First-principles data

1. O vacancy near the interface of HfO2/SiO2 on Si(001) (model 2), 2.8 Å into the amorphous SiO2 from interface 3, the second interface of SiO2 with HfO2, at a site bonded to 2 Si: HSE06 (remark: one site in one model; one charge is only metastable; the carrier is trapped on other atoms nearby; its rebonding leaves an atom further out short of a bond; the defect moves or rebonds away from this site; not converged with the cell's size; this method missed its lab check) transition level above valence band of Si (+1/0) -1.92 eV, transition level below conduction band of Si (+1/0) 3.05 eV, transition level above valence band of amorphous HfO2 (+1/0) 0.83 eV, transition level below conduction band of amorphous HfO2 (+1/0) 4.73 eV, transition level above valence band of amorphous SiO2 (+1/0) 1.72 eV, transition level below conduction band of amorphous SiO2 (+1/0) 5.75 eV
2. Se_Si–H complex near the Si(001)/SiO2 interface, 3.7 Å into the Si from interface 1: HISS (remark: one site in one model; one charge is only metastable; the same calculation in HSE06 missed its lab check) transition level above valence band of Si (+1/0) 1.47 eV, transition level above valence band of Si (0/-1) 1.69 eV
3. V_Si-3H complex near the Si3N4/Si(001) interface, 1.2 Å into the Si from interface 1: HISS (remark: one site in one model; a nearby site is lower; a lower state of another sort isn't counted; includes a wider rearrangement of the stack; its depth differs with its charge; the same calculation in HSE06 missed its lab check) transition level above valence band of Si (+1/0) 0.18 eV
4. interstitial H near the interfaces of the ZrO2/SiO2/Si(001) structure, 2.4 Å into the amorphous ZrO2 from interface 2, the first interface of SiO2 with ZrO2, bonded to 1 O at charge +1, bonded to 2 Zr at charge -1: TASK (remark: one site in one model; a metastable level in HSE06; the H stays a proton, with its electrons on the stack's own atoms; not converged with the cell's size; the same calculation in HSE06 missed its lab check) transition level above valence band of Si (+1/0) 1.00 eV
5. V_N defect in the interface region of Si2N2O on Si(001), 0.4 Å into the amorphous Si2N2O from interface 1, at a site bonded to 3 Si: HSE06 (remark: one site in one model; a metastable level; this method missed its lab check) transition level above valence band of Si (0/-1) 0.99 eV, transition level below conduction band of Si (0/-1) 0.14 eV, transition level above valence band of amorphous Si2N2O (0/-1) 2.51 eV, transition level below conduction band of amorphous Si2N2O (0/-1) 2.50 eV
6. interstitial H near the interface of Al2O3 on Si(001), 0.8 Å into the Si from interface 1, the upper (001) face of Si against Al2O3, bonded to 1 O at charge +1, bonded to 1 Si at charge -1: TASK (remark: one site in one model; a metastable level in HSE06; its rebonding leaves an atom further out short of a bond; the same calculation in HSE06 missed its lab check) transition level above valence band of Si (0/-1) 0.61 eV
7. As on Si's site near the interface of Si4O5N2 on Si(001), 1.6 Å into the amorphous Si4O5N2 from interface 2, at a site bonded to 1 N + 3 O: r2SCAN (remark: one site in one model; one charge is only metastable; includes a wider rearrangement of the stack; the same calculation in HSE06 missed its lab check) transition level above valence band of Si (0/-1) 0.81 eV
8. interstitial oxygen near the interface between HfO2 and Si(001), 0.6 Å into the Si from interface 2, the lower (001) face of Si against HfO2, bonded to 2 Si at charge 0, bonded to 1 Hf + 1 Si at charge -2: HSE06 (remark: one site in one model; one charge is only metastable; includes a wider rearrangement of the stack; its rebonding leaves an atom further out short of a bond; the defect moves or rebonds away from this site; its depth differs with its charge; this method missed its lab check) transition level above valence band of Si (0/-1) 1.72 eV, transition level below conduction band of Si (0/-1) -0.59 eV, transition level above valence band of amorphous HfO2 (0/-1) 4.58 eV, transition level below conduction band of amorphous HfO2 (0/-1) 0.97 eV
9. Hf on Si's site near the interface of Hf0.5Zr0.5O2/SiO2 on Si(001), 0.1 Å into the amorphous Hf0.5Zr0.5O2 from interface 2, the first interface of SiO2 with Hf0.5Zr0.5O2, at a site bonded to 4 O: r2SCAN (remark: one site in one model; one charge is only metastable; not converged with the cell's size; the same calculation in HSE06 missed its lab check) transition level above valence band of Si (0/-1) 2.01 eV